Computed values

At the HISS level, a nitrogen dangling bond with three Ga neighbours plus an added H atom, near the interface of Si$_3$N$_4$ grown on the polar faces of GaN (1.0 Å from the Si$_3$N$_4$/N-face GaN(000$\bar{1}$) interface (interface 2), on the GaN side) (remark: one site in one model; a nearby site is lower; a lower state of another sort isn't counted; a lower structure may be missing; a form with H as a separate proton is probably lower; not checked against measurements) shows a binding energy (positive if bound) relative to a free H atom (charge 0 before and after) of 4.38 eV.
At the r²SCAN level, the Ga vacancy-H complex in the near-interface region of Al$_2$O$_3$ on As-terminated (001) In$_{0.5}$Ga$_{0.5}$As (5.4 Å inside the In$_{0.5}$Ga$_{0.5}$As from interface 1, where its top As-terminated (001) surface meets Al$_2$O$_3$) (remark: one site in one model; the defect moves or rebonds away from this site; not checked against measurements) shows a binding energy (positive if bound) relative to a free H atom (Fermi level at the VBM of In0.5Ga0.5As) of 2.08 eV, a binding energy (positive if bound) relative to a free H atom (Fermi level at mid-gap of In0.5Ga0.5As) of 2.29 eV and a binding energy (positive if bound) relative to a free H atom (Fermi level at the CBM of In0.5Ga0.5As) of 2.57 eV.